Computed values

Calculations on Na_Zn at the ISF on the (111) plane in cubic ZnS (F-43m, #216) (q = -1) with HSE06 on r2SCAN geometries (remark: not checked against measurements) yield a dopant segregation energy at the site closest to the fault plane, taken from the side of the polar fault with the lower dopant energy, negative values meaning segregation is favored of -0.029 eV.
With r2SCAN+rVV10 on rescaled rev-vdW-DF2 geometries, we obtain for P adsorbed on Si-terminated PtSi(011) (axis convention b < a < c, θ(P) = 1.3 nm⁻², most favourable site) (remark: the same calculation in rev-vdW-DF2 missed its lab check on pure metals) an energy change on dissociating gaseous PH3 into one P adatom and 3/2 H2(g) (negative if energy is released) of -0.27 eV.